DFT results

According to LAK on r2SCAN geometries, Pb-substituted Si$_3$Ge (P-4m2, 3.12% of Ge atoms replaced, dopant density 3.8×10²⁰ cm⁻³) (neutral dopants arranged periodically in an ordered alloy, fixed undoped r2SCAN cell, without spin-orbit interaction) (remark: the same calculation in HSE06 missed its lab check) has a theoretical change in the band gap on doping (between the host-like band edges) of -0.065 eV.

According to LAK on r2SCAN geometries, wurtzite CdS (P6₃mc) with an In-for-Cd substitution of 6.25%, 1.2×10²¹ per cm³ (periodic dopant array, charge state q = 0, cell fixed to the undoped r2SCAN+rVV10 lattice, no SOC) (remark: the same calculation in HSE06 missed its lab check) has a theoretical change in the band gap on doping (between the host-like band edges) of -0.166 eV.

At the r²SCAN level, Be-substituted GaAlAs$_2$ (P-4m2, 3.12% of Ga atoms replaced, dopant density 3.4×10²⁰ cm⁻³) (neutral dopants arranged periodically in an ordered alloy, fixed undoped r2SCAN cell, without spin-orbit interaction) (remark: the same calculation in HSE06 missed its lab check) shows a theoretical change in the band gap on doping (between the host-like band edges) of 0.006 eV.

At the LAK on r2SCAN geometries level, chlorine-doped CdTe (F-43m) with a dopant concentration of 2.3×10²⁰ atoms/cm³ (1.56% of the tellurium replaced) (periodic dopant array, charge state q = 0, cell fixed to the undoped r2SCAN+rVV10 lattice, no SOC) (remark: the same calculation in HSE06 missed its lab check) shows a theoretical change in the band gap on doping (between the host-like band edges) of -0.069 eV.